At the r2SCAN level, Zr_Ga–Al_Ga in beta-gallium oxide in No. 12 (charge state +1, at the Ga site coordinated by 6 O at 1.94–2.07 Å) (remark: such values missed their lab check, which had only other elements) shows an initial-state chemical shift of the gallium 2p binding energy for one atom 2.8 Å from the centre of the defect, referenced to the perfect lattice of 0.42 eV, an initial-state Ga 2p ΔBE referenced to the defect-free host (1 atom, distance to defect center 3.0 Å, algebraic minimum over 2 nonequivalent sites at that distance) of 0.43 eV, a Ga 2p BE(defective) − BE(pristine), initial state only, single atom, higher-valued of 2 kinds of site at 3.0 Å from the defect centre of 0.51 eV, an initial-state chemical shift of the gallium 2p binding energy for one atom 4.1 Å from the centre of the defect, referenced to the perfect lattice of 0.27 eV, an initial-state chemical shift of the gallium 2p binding energy for one atom 4.3 Å from the centre of the defect, referenced to the perfect lattice of 0.47 eV and an initial-state chemical shift of the gallium 2p binding energy for one atom 4.5 Å from the centre of the defect, referenced to the perfect lattice of 0.24 eV.